Simulation summary

When MoGeSi [Cmcm] is calculated with optB88-vdW (remark: doubtful: it includes the strain energy of another functional's geometry), the heat of formation is -0.1 eV atom⁻¹.
We ran PET-OMAD-S (machine-learned potential) on HfPdSi (hafnium palladium silicide) [Pnma] and found that its heat of formation is -1.0 eV atom⁻¹.